Computed values

| crystal | space group | system | theory | remark | result |
|---|---|---|---|---|---|
| LiMgFeO3 | C2 | neutral Li vacancy, 36-atom cell | PBEsol | - | theoretical gap between the highest occupied and lowest unoccupied levels 0.000 eV |
| TiSr2O3F2 | P4/nmm, #129 | - | r2SCAN+D3(BJ) | - | conduction-band effective mass 0.89 mₑ |
| In9AgNi5 | P31m, #157 | In_Ni^{0} center (next to 8 In and 3 Ni), 30-atom cell, from the pure elements | SOGGA | doubtful: it includes the strain energy of another functional's geometry | energy of formation 1.47 eV |
| (010)-oriented ZnCdO2 surface | Cmc21, #36 | 19.0 Å film | BEEF-vdW | doubtful: it includes the strain energy of another functional's geometry | γ_surf 1.06 J/m2 |
| PdMnSrAs2 | I-4m2, #119 | - | MACE-MPA-0 (machine-learned potential) | doubtful: it relaxed to a cell whose proportions differ from the given one's by over 8% | bulk modulus B0 54 GPa |
| Si3C2Ge | P1 | - | PBEsol | - | N(E) within ~0.4 eV of EF 0.147 states/eV per atom |
| AlCo6Si | P4/mmm, #123 | Vac_Co^{0} center (next to 8 Co and 4 Si), 32-atom cell | PBEsol | - | N(E) within ~0.4 eV of EF 1.285 states/eV per atom; electron spin polarization in an energy window around EF -56.22 %; net spin magnetisation per cell 24.55 Bohr magnetons; largest local spin magnetic moment μ_spin 1.615 Bohr magnetons |
| Mg2CdHgSe4 | P3m1 | (11-20) surface, 8.6 Å film | HSEsol | - | E_vac − E_CBM 4.01 eV |